Computed values

HSE06 gives TmBi2O4Br [P4/mmm] (+0.75% biaxial strain in the (001) plane) a net magnetic moment of 0.25 μB/atom.
r²SCAN gives trigonal ZrTiMoN3 [P312] a volume of 10.7 Å³/atom.
r2SCAN+rVV10 predicts that PoCl [C2/m] (+2.25% biaxial strain in the (001) plane) has a calculated smallest direct gap of 0.577 eV.
vdW-DF3-opt2 gives PdGaAl [F-43m] a volume of 17.3 Å³/atom.